Simulation summary

| Formula | Space group | System | Functional | Remark | Result | experimental value |
|---|---|---|---|---|---|---|
| Bi1 Ge1 Te2 Zr2 | P-4m2, no. 115 | - | r²SCAN+D3(BJ) | - | DOS near EF (about ±0.2 eV) 0.318 states/eV per atom | - |
| normal spinel magnesium aluminate | - | -1.5% uniaxial strain along [111] | HSE06+BSE | - | reflectivity at 589 nm 7.767 %; refractive index at 589 nm 1.773 | unstrained MgAl2O4 (spinel, Fd-3m): refractive index = 1.72 (visible light) |
| Ge1 Sb2 Se6 Si1 | R3, no. 146 | - | rev-vdW-DF2 | - | volume 26.6 Å3/atom | - |
| tin diselenide | Pa-3, no. 205 | - | rVV10 | - | total-energy difference E − E_I4/mcm -8.79 meV atom⁻¹ | - |
| Al4 Ga1 Mn5 | P4/mmm, no. 123 | - | PBEsol+DMFT | - | maximum dynamically screened moment of a d shell in the paramagnetic state 2.608 μB; largest instantaneous d-electron local moment 3.011 μB | - |
| PbAl2ZrO6 | R32 | - | GGA-PBEsol | - | mh* (harmonic average over directions) 1.234 m_e | - |
| sodium tellurate | Cmcm, no. 63 | - | revTPSS | doubtful | mh* (harmonic average over directions) 3.218 m_e | - |
| Ca1 Co1 F5 | Immm, no. 71 | - | LDA+U | - | max. atomic spin moment ms 3.137 μB | - |
| Au1 Na3 Te2 | I4132, no. 214 | - | GGA-PBEsol | - | volume 29.8 Å3/atom | - |
| Al1 O6 Sc1 Ti2 | R3, no. 146 | on the lattice of ScTi2VO6 | HSE06 | - | max. atomic spin moment ms 0.878 μB | - |
| B2 Ga1 N1 P2 | P3m1, no. 156 | on the lattice of GaB2NAs2 | HSE06 | - | calculated energy gap 1.47 eV | - |
| Cl6 Rb1 Ta1 | R-3m, no. 166 | - | r²SCAN | doubtful: two programs disagree under PBEsol | volume 29.1 Å3/atom | - |
| Mn8N | Fm-3m | - | LDA | doubtful: the cell isn't fully relaxed | magnetic moment 0.03 μB per atom | - |
| In2 Mg1 Se2 Te2 | C2, no. 5 | -1.2% biaxial strain in the (001) plane | OFR2 | - | electron band mass 0.17 m_e | - |
| Co3Cu3Al2 | Amm2 | - | GGA-PBEsol | - | longest center-to-vertex distance in the Al coordination polyhedron 2.561 Å | - |
| Co1 Ta7 | Pm-3, no. 200 | - | SevenNet-0 (machine-learned potential) | - | volume 17.6 Å3/atom | - |